Simulation summary

When Co4NbZr2Ge4 (Imm2, #44) is calculated with r2SCAN, the mass density is 8.394 g/cc, the mean distance to the closest neighbouring atom is 2.453 Å, the length of lattice vector a is 3.794 Å, the b is 6.570 Å, the c is 12.72 Å and the average distance d_avg from Nb to the 6 nearest atoms is 2.766 Å.
We ran r2SCAN-L on Ga substituting for Ti in alpha-Ti (P63/mmc) (2.08% Ga) and found that its density of electronic states g(E) within roughly 0.4 eV on either side of the Fermi level is 1.217 states/eV per atom.
When a (1 1 0)-oriented Ni3Ir surface (P4/mmm, #123) (thickness t = 5.5 Å) is calculated with LDA, the electron work function is 4.95 eV.
We ran HSE06 on the (1 0 0) surface of LuScO3 (lutetium scandate) (Pnma, #62) (thickness t = 8.4 Å) and found that its surface energy σ is 1.42 J/m^2.
We ran r2SCAN on Ta2TlRb3S2Br10 (Pmm2, #25) (remark: doubtful) and found that its hole effective mass (harmonic mean over directions) is 1.294 m₀.
We ran r2SCAN on the (0 0 1) surface of KCN (potassium cyanide) (Pmmn, #59) (thickness t = 10.5 Å) and found that its surface energy σ is 0.32 J/m^2.
We ran HISS on a (0 0 1)-oriented Zr6N2O surface (Pnnm, #58) (thickness t = 4.9 Å) and found that its density of electronic states g(E) within roughly 0.2 eV on either side of the Fermi level is 0.480 states/eV per atom.
We ran OFR2 on Sb at the Ti position (Sb_Ti) in TiGe3O8 (Pmmm, #47) (1 out of 4) and found that its net magnetic moment of the simulation cell (spin only) is 0.999 μ_B and its largest on-site spin moment is 0.405 μ_B.
When Al3WHf2 (R-3m, #166) is calculated with HSE06, the bulk modulus is 154 GPa.
We ran PBEsol on a (0 0 1)-oriented Mn4CaGe6 surface (I-42m, #121) (thickness t = 8.7 Å) and found that its electron work function is 4.97 eV.
When C at the N position (C_N) (site 2 of 7) in Al3Sc4N7 (R3m, #160) (4.76% C substitution) is calculated with HSE06, the calculated max. energy gap near EF is 1.048 eV and the calculated highest occupied to lowest unoccupied eigenvalue gap is 0.000 eV.
We ran LDA on Sn at the Rh position (Sn_Rh) in Rh3Pu (Pm-3m, #221) (1 out of 24) (remark: doubtful: the cells may be in different spin or electronic states, so their differences needn't come from the stated change) and found that its substitution energy is -7.12 eV.